DFT results

| formula | system | method | remark | highest occupied state relative to that of the ferroelectric Pca2_1 phase (anion alignment) [eV] | CBM relative to the polar Pca21 phase's CBM, anion-aligned [eV] |
|---|---|---|---|---|---|
| antipolar orthorhombic (Pbca) HfO2 with Mg on 3.12% of the cation sites, compensating vacancies on 1.56% of the O sites and uncompensated vacancies on 1.56% of the O sites | stress-free, one quasi-random Hf31MgO62 cell | HSE06 on r2SCAN+rVV10 geometries | not checked against measurements | -0.06 | -0.11 |